Computed values

According to r2SCAN, Si on Al's site in ScAl7N8 (space group Cm) (an ordered alloy, on the 4b site with 4 N neighbours at a mean 1.89 Å) has a Bader charge on Si for defect charge state q = +1 of 3.15 e. According to r2SCAN, substitutional silicon on the arsenic site ($\mathrm{Si_{As}}$) in cubic aluminium arsenide has a Bader charge on Si for defect charge state q = -1 of -2.44 e. According to r2SCAN, substitutional silicon on the oxygen site ($\mathrm{Si_{O}}$) in hafnium zirconate (HfZrO$_{4}$) (space group P2$_{1}$) (ordered alloy structure, 2a position with a local environment of 2 Zr, 1 Hf and 1 O, site–neighbour distances averaging 2.21 Å) has a Bader charge on Si for defect charge state q = +6 of 3.32 e, a Bader charge on Si for defect charge state q = +2 of 0.76 e, a Bader charge on Si for defect charge state q = +1 of 0.46 e, a Bader charge on Si for defect charge state q = 0 of -0.21 e and a Bader charge on Si for defect charge state q = -2 of -1.16 e. At the r2SCAN level, Si on Ti's site in tetragonal PbTiO3 (space group P4mm) (remark: this charge state isn't settled) shows a Bader charge on Si for defect charge state q = +2 of 3.28 e. At the r²SCAN+rVV10 level, a top Si atom (originally bonded to 3 N and 1 F) carrying 1 NMe2 (the surface has 1 F fewer) on β-Si$_{3}$N$_{4}$(0001) surface terminated with 6.0 F and 6.0 NH per nm² (in-plane supercell area: 1.50 nm2) shows a Bader net atomic charge (NAC) of Si of 3.22 e, a Σq_Bader over the ligands of -0.78 e, a Δz of the Si atom (positive outward) of 0.10 angstrom, a shortest Si-surface bond distance, d$_{min}$ of 1.71 angstrom and a residual coordination number of the Si atom to the surface of 3. According to r2SCAN, a silicon interstitial ($\mathrm{Si_{i}}$) in cubic strontium titanium trioxide (space group Pm$\bar{3}$m) has a Bader charge on Si for defect charge state q = +4 of 3.26 e. According to r²SCAN+rVV10, a top Si atom (originally bonded to 3 O and 1 F) carrying 1 Cl (the surface has 1 F fewer) on a-SiO$_{2}$ surface, F surface density 4.1 nm⁻² (in-plane supercell area: 1.45 nm2) (remark: one patch of a glass that a learned potential made) has a Bader net atomic charge (NAC) of Si of 3.30 e, a Δz of the Si atom (positive outward) of 0.01 angstrom, a shortest Si-surface bond distance, d$_{min}$ of 1.61 angstrom and a residual coordination number of the Si atom to the surface of 3. According to HSE06, Si on Mo's site in a stack of amorphous Al2O3 between Mo(110) electrodes (electrode plane in contact with the oxide, interface 1, first shell of 3 Al + 10 Mo, defect coverage 8.9×10¹³ cm⁻²) (remark: one site in one model) has a Bader effective charge of the Si atom (negative = electrons gained) of -0.77 e. At the r2SCAN level, substitutional silicon on the hafnium site ($\mathrm{Si_{Hf}}$) in o-hafnium(IV) oxide (space group Pca2$_{1}$) shows a Bader charge on Si for defect charge state q = 0 of 3.28 e, a Bader charge on Si for defect charge state q = -1 of 2.50 e and a Bader charge on Si for defect charge state q = -2 of 1.83 e. According to r²SCAN+rVV10, substitutional silicon on the selenium site ($\mathrm{Si_{Se}}$) in GeAsSe (space group Pnna) has a Bader charge on Si for defect charge state q = +2 of 0.68 e, a Bader charge on Si for defect charge state q = 0 of 0.48 e, a Bader charge on Si for defect charge state q = -1 of 0.27 e and a Bader charge on Si for defect charge state q = -2 of 0.34 e. At the r2SCAN level, substitutional silicon on the boron site ($\mathrm{Si_{B}}$) in Al$_{7}$BN$_{8}$ (space group Cm) (alloy with an ordered atomic arrangement) (remark: this charge state isn't settled; may be far off, from a poor partition) shows a Bader charge on Si for defect charge state q = +1 of 3.15 e and a Bader charge on Si for defect charge state q = -1 of 3.15 e. At the r2SCAN level, Si on O's site in ZnInGaO4 (space group R3m) (on the 3a site with 1 Zn + 3 In neighbours at a mean 2.13 Å) shows a Bader charge on Si for defect charge state q = +6 of 3.30 e and a Bader charge on Si for defect charge state q = +4 of 3.27 e.